K1 La3 P2 S2 (#166) was studied in r2SCAN+rVV10, where its net moment equals 0.00 μB per atom.

Gd3 Pt4 Si4 (#71) was studied in r2SCAN (remark: the magnetic order is undecided), where its net moment equals 0.00 μB per atom.

Within r2SCAN, Ac2 Lu1 S6 Y1 (#14) is found to have a net moment of 0.00 μB per atom.

B2 Ca1 Hf1 O6 (#176) was studied in r2SCAN, where its net moment equals 0.00 μB per atom.

Within r2SCAN+rVV10, ordered Cs0.5Na0.5InTe2 (#97) is found to have a net moment of 0.00 μB per atom.

Sr2Pb2CoO7 (P-421m) was studied in r2SCAN, where its net moment equals 0.00 μB per atom.

Within r2SCAN+U, Ca1 F5 Ni1 (#12) is found to have a net moment of 0.00 μB per atom.

Within PBE, Er2Be6O9 (C2) (remark: 4f moments left out) is found to have a net moment of 0.00 μB per atom.